{"formula": "monoclinic HfO2", "sg": "P21/c", "case": "Ba on Hf's site next to C on O's site, charge +1, spin 1/2, on the O site with 3 Hf at a mean 2.08 Å, about C1 symmetry, nucleus: Hf with 7 O at 2.03 to 2.24 Å and 1 C at 2.46 Å, 2.46 Å from the atom with the most spin", "xc": "PBEsol on HSE06 geometries", "remark": "this charge is never the stable one; the isotropic part lacks core polarization", "isotropic hyperfine coupling constant of ¹⁷⁷Hf [MHz]": -7.32, "axial part (A∥ − A_iso)/2 of the ¹⁷⁷Hf hyperfine tensor [MHz]": 2.43}
{"formula": "ordered Hf0.5Zr0.5O2", "sg": "Pc", "case": "Sc(Hf), polar orthorhombic phase, Hf and Zr in alternate (001) planes, charge +1, spin 1, about C1 symmetry, nucleus: Hf with 7 O at 2.02 to 2.25 Å, 2.25 Å from the atom with the most spin", "xc": "DD-PBE0 on HSE06 geometries", "remark": "a lower, rearranged state exists; the isotropic part lacks core polarization", "isotropic hyperfine coupling constant of ¹⁷⁷Hf [MHz]": -7.50, "axial part (A∥ − A_iso)/2 of the ¹⁷⁷Hf hyperfine tensor [MHz]": 0.35}